Simulation summary

Q: What does HSE06 give for SnGe2SiSe8 (space group #81) (-1% biaxial strain parallel to (100))?
A: The theoretical band-gap energy is 2.70 eV.

Q: What does r2SCAN give for PbZrN2 (space group #122) (in the unit cell of BaZrN2)?
A: The average nearest-neighbor distance is 2.259 Å and the mean distance between the lead site and the 4 closest atoms is 2.718 Å.